Simulation summary

With ωB97M-V//ωB97X-D3(BJ), we obtain for the gas-phase ion-pair formation e⁻ + SiF2(OEt) → SiF(OEt)⁺ + F⁻ + e⁻ (remark: not checked against measurements) a thermodynamic threshold (T = 0 K) of 10.35 eV.

Calculations on the gas-phase dissociative electron attachment e⁻ + Re(OH)2 → Re(OH) + OH⁻ with CCSD(T)//ωB97X-D3(BJ) (remark: not checked against measurements; a ground state's spin is unsure) yield a thermodynamic threshold (T = 0 K) of 2.72 eV.

With CCSD(T)//ωB97X-D3(BJ), we obtain for the gas-phase electron-impact dissociative ionization e + SnH3(OH) → SnH2(OH)⁺ + H + 2e (remark: not checked against measurements) a thermodynamic threshold (T = 0 K) of 10.64 eV.

Calculations on the gas-phase dissociative ionization e⁻ + Al(SiMe3)Cl → Al(SiMe3)⁺ + Cl + 2 e⁻ with B2GP-PLYP-D3(BJ)//ωB97X-D3(BJ) (remark: not checked against measurements) yield a thermodynamic threshold (T = 0 K) of 10.47 eV.

Calculations on the EI fragmentation Mo(PF3)3 + e⁻ → [PF3]⁺ + Mo(PF3)2 + 2e⁻ (gas phase) with ωB97M-V//ωB97X-D3(BJ) (remark: not checked against measurements; a ground state's spin is unsure) yield a thermodynamic threshold (T = 0 K) of 13.90 eV.

Calculations on the gas-phase ion-pair formation e⁻ + Ti(NH2)(NMe2)2 → Ti(NH2)(NMe2)⁺ + NMe2⁻ + e⁻ with PBE0-D3(BJ)//ωB97X-D3(BJ) (remark: not checked against measurements) yield a thermodynamic threshold (T = 0 K) of 9.06 eV.

Calculations on the gas-phase dissociative electron attachment e⁻ + PGMEA → CH3OCH2C(CH3)OC(O)CH3⁻ (as loosely held pieces) + H (parent molecule: 1-methoxy-2-propyl acetate) with r2SCAN-D4//ωB97X-D3(BJ) (remark: not checked against measurements) yield a thermodynamic threshold (T = 0 K) of 2.72 eV.

With PBE0-D3(BJ)//ωB97X-D3(BJ), we obtain for the gas-phase dissociative electron attachment e⁻ + SnMe3(NCO) → SnMe2(NCO)⁻ + CH3 (remark: not checked against measurements) a thermodynamic threshold (T = 0 K) of 0.53 eV.

With CCSD(T)//ωB97X-D3(BJ), we obtain for the EI fragmentation YCl2(SH) + e⁻ → [SH]⁺ + YCl2 + 2e⁻ (gas phase) (remark: not checked against measurements) a thermodynamic threshold (T = 0 K) of 14.38 eV.

With CCSD(T)//ωB97X-D3(BJ), we obtain for the dissociative attachment process e + GeH2Br2 → Br + GeH2Br⁻ in the gas phase (remark: not checked against measurements) a thermodynamic threshold (T = 0 K) of 1.00 eV.

With CCSD(T)//ωB97X-D3(BJ), we obtain for the gas-phase ion-pair formation e⁻ + B(OEt)2 → B(OEt)⁻ (as loosely held pieces) + OEt⁺ (rearranged) + e⁻ (remark: not checked against measurements) a thermodynamic threshold (T = 0 K) of 9.02 eV.

With PBE0-D3(BJ)//ωB97X-D3(BJ), we obtain for the gas-phase ion-pair formation e⁻ + AsH(NHMe)2 → AsH(NHMe)⁻ + NHMe⁺ (rearranged) + e⁻ (remark: not checked against measurements) a thermodynamic threshold (T = 0 K) of 7.80 eV.

Calculations on the gas-phase dissociative electron attachment e⁻ + MoEtCl4 → MoEtCl3 + Cl⁻ with ωB97M-V//ωB97X-D3(BJ) (remark: not checked against measurements) yield a thermodynamic threshold (T = 0 K) of -1.53 eV.

With ωB97M-V//ωB97X-D3(BJ), we obtain for the gas-phase ion-pair formation e⁻ + Ta(NtBu)(NH2)2 → Ta(NtBu)(NH2)⁺ + NH2⁻ + e⁻ (remark: not checked against measurements) a thermodynamic threshold (T = 0 K) of 10.25 eV.

With PBE0-D3(BJ)//ωB97X-D3(BJ), we obtain for the dissociative attachment process e + SbCl5 → Cl + SbCl4⁻ in the gas phase (remark: not checked against measurements) a thermodynamic threshold (T = 0 K) of -2.02 eV.

Calculations on the gas-phase dissociative electron attachment e⁻ + HfCpCl3 → HfCl3 + Cp⁻ with PBE0-D3(BJ)//ωB97X-D3(BJ) (remark: not checked against measurements) yield a thermodynamic threshold (T = 0 K) of 2.71 eV.

Calculations on the electron-induced loss of a singly charged chlorine cation from gas-phase GaClI2 leaving neutral GaI2 and 2 free electrons with r2SCAN-D4//ωB97X-D3(BJ) (remark: not checked against measurements) yield a thermodynamic threshold (T = 0 K) of 16.95 eV.

Calculations on the gas-phase ion-pair formation e⁻ + MoOCl(OH) → MoOCl⁺ + OH⁻ + e⁻ with ωB97M-V//ωB97X-D3(BJ) (remark: not checked against measurements) yield a thermodynamic threshold (T = 0 K) of 11.12 eV.

Calculations on the gas-phase dissociative electron attachment e⁻ + Ti(OEt)4 → Ti(OEt)3⁻ + OEt with PBE0-D3(BJ)//ωB97X-D3(BJ) (remark: not checked against measurements; a structure keeps a stray imaginary mode) yield a thermodynamic threshold (T = 0 K) of 3.88 eV.

With ωB97M-V//ωB97X-D3(BJ), we obtain for the gas-phase dissociative electron attachment e⁻ + SnCl3(OMe) → SnCl2(OMe)⁻ + Cl (remark: not checked against measurements) a thermodynamic threshold (T = 0 K) of -0.24 eV.

With ωB97M-V//ωB97X-D3(BJ), we obtain for the gas-phase ion-pair formation e⁻ + Mo(NtBu)(OH)2 → Mo(NtBu)(OH)⁺ + OH⁻ + e⁻ (remark: not checked against measurements; a ground state's spin is unsure) a thermodynamic threshold (T = 0 K) of 9.55 eV.

Calculations on the gas-phase ion-pair formation e⁻ + BHMeCl → BHCl⁺ + CH3⁻ + e⁻ with PBE0-D3(BJ)//ωB97X-D3(BJ) (remark: not checked against measurements) yield a thermodynamic threshold (T = 0 K) of 12.19 eV.

Calculations on the gas-phase dissociative electron attachment e⁻ + PbH → Pb + H⁻ with PBE0-D3(BJ)//ωB97X-D3(BJ) (remark: not checked against measurements; an atom's spin-orbit lowering may be too small) yield a thermodynamic threshold (T = 0 K) of 1.32 eV.

With B2GP-PLYP-D3(BJ)//ωB97X-D3(BJ), we obtain for the gas-phase dissociative ionization e⁻ + SnMe3(OiPr) → SnMe3 + OiPr⁺ (rearranged) + 2 e⁻ (remark: not checked against measurements) a thermodynamic threshold (T = 0 K) of 9.23 eV.

With ωB97M-V//ωB97X-D3(BJ), we obtain for the gas-phase DEA channel CH3CF=CH2 + e⁻ → CH3CCH2⁻ + F (parent molecule: 2-fluoropropene) (remark: not checked against measurements) a thermodynamic threshold (T = 0 K) of 4.73 eV.

Calculations on the gas-phase dissociative electron attachment e⁻ + Si(NMe2)(OH) → Si(NMe2) + OH⁻ with r2SCAN-D4//ωB97X-D3(BJ) (remark: not checked against measurements) yield a thermodynamic threshold (T = 0 K) of 3.35 eV.

Calculations on the gas-phase DEA channel SnO(OH) + e⁻ → SnO⁻ + OH with B2GP-PLYP-D3(BJ)//ωB97X-D3(BJ) (remark: not checked against measurements) yield a thermodynamic threshold (T = 0 K) of 1.10 eV.

Calculations on the gas-phase dissociative electron attachment e⁻ + ZnMeF → ZnMe + F⁻ with CCSD(T)//ωB97X-D3(BJ) (remark: not checked against measurements) yield a thermodynamic threshold (T = 0 K) of 2.29 eV.

Calculations on the gas-phase ion-pair formation e⁻ + Al(OMe) → Al⁺ + OCH3⁻ + e⁻ with ωB97M-V//ωB97X-D3(BJ) (remark: not checked against measurements) yield a thermodynamic threshold (T = 0 K) of 9.27 eV.

With PBE0-D3(BJ)//ωB97X-D3(BJ), we obtain for the gas-phase ion-pair formation e⁻ + Ti(NCO)(OMe)3 → Ti(OMe)3⁺ + NCO⁻ + e⁻ (remark: not checked against measurements) a thermodynamic threshold (T = 0 K) of 7.55 eV.

Calculations on the gas-phase dissociative electron attachment e⁻ + HfCl3(NHMe) → HfCl3⁻ + NHMe with ωB97M-V//ωB97X-D3(BJ) (remark: not checked against measurements) yield a thermodynamic threshold (T = 0 K) of 3.08 eV.

With ωB97M-V//ωB97X-D3(BJ), we obtain for the gas-phase dissociative ionization e⁻ + Ta(NtBu)(NH2)2 → Ta(NtBu)(NH2)⁺ + NH2 + 2 e⁻ (remark: not checked against measurements) a thermodynamic threshold (T = 0 K) of 10.92 eV.